Compound, Functional, Remark, "out-of-plane optical permittivity ε_∞,⊥ of the film"
MgAl2O4(100) deposited on Au(100), r2SCAN+rVV10, this method missed its lab check, 2.94
tetragonal HfO2(001) (distorted by relaxation) deposited on Ru(10-11), r2SCAN+rVV10, this method missed its lab check, 4.44
MgF2(101) deposited on Pd(111), r2SCAN+rVV10, this method missed its lab check, 1.98
SiO2(001) [I-42d] deposited on tetragonal MoO2(001), r2SCAN+rVV10, this method missed its lab check, 2.21
CaF2(111) deposited on WN(0001), r2SCAN+rVV10, this method missed its lab check, 2.21
"Fm-3m HfO2(111), distorted by relaxation, on monolayer InSe", r2SCAN+rVV10, this method missed its lab check, 4.77
Pnma SrHfO3(010) on P-6m2 WN(10-12), r2SCAN+rVV10, this method missed its lab check, 4.09
"Pbam PbZrO3(001), distorted by relaxation, on I41/amd Mo2N(001)", r2SCAN+rVV10, carriers leaked into the film; this method missed its lab check, 5.73
LaOCl(001) deposited on WN(10-10), r2SCAN+rVV10, this method missed its lab check, 3.95
"Fm-3m ZrO2(110), distorted by relaxation, on Im-3m Ta(110)", r2SCAN+rVV10, this method missed its lab check, 5.02
cubic ZrO2(111) (distorted by relaxation) deposited on Mo2N(001), r2SCAN+rVV10, this method missed its lab check, 5.25
LaOBr(001) deposited on Cu(100), r2SCAN+rVV10, this method missed its lab check, 4.27
Ta2O5(100) deposited on Rh(111), r2SCAN+rVV10, this method missed its lab check, 5.13
R-3c AlF3(11-20) on Pm-3m NiAl(110), r2SCAN+rVV10, this method missed its lab check, 1.98
monoclinic HfZrO4(10-2) deposited on WN(0001), r2SCAN+rVV10, this method missed its lab check, 4.84
YOF(0001) deposited on CoSi2(111), r2SCAN+rVV10, this method missed its lab check, 3.11
cubic C(100) deposited on tetragonal MoO2(001), r2SCAN+rVV10, this method missed its lab check, 5.80
tetragonal HfO2(101) deposited on HfS2 monolayer, r2SCAN+rVV10, this method missed its lab check, 4.77
AlGaN2(010) deposited on HfN(100), r2SCAN+rVV10, this method missed its lab check, 4.75
P42/nmc HfO2(001) on Fm-3m Ni(100), r2SCAN+rVV10, this method missed its lab check, 4.44
Pmc21 AlGaN2(010) on Fm-3m Rh(100), r2SCAN+rVV10, this method missed its lab check, 4.76
"P31c Si3N4(10-10) on Fm-3m Ir(100), which rearranged", r2SCAN+rVV10, this method missed its lab check, 4.07
LaYO3(100) deposited on RuAl(110), r2SCAN+rVV10, this method missed its lab check, 4.32
SrHfO3(010) deposited on Rh(100), r2SCAN+rVV10, this method missed its lab check, 4.09
Fm-3m SrF2(111) on Fm-3m Ni(111), r2SCAN+rVV10, this method missed its lab check, 2.18
Ca(OH)2(0001) deposited on Rh(111), r2SCAN+rVV10, this method missed its lab check, 2.49
LaScO3(100) deposited on Mo(110), r2SCAN+rVV10, this method missed its lab check, 4.65
CaF2(111) deposited on Au(111), r2SCAN+rVV10, this method missed its lab check, 2.21
AlGaN2(010) deposited on cubic TaN(100), r2SCAN+rVV10, this method missed its lab check, 4.75
AlGaN2(100) deposited on TiAl(101), r2SCAN+rVV10, this method missed its lab check, 4.76
Y2SiO5(11-1) deposited on Mo(110), r2SCAN+rVV10, this method missed its lab check, 3.33
Fm-3m CaF2(110) on P63mc MoN(10-10), r2SCAN+rVV10, this method missed its lab check, 2.21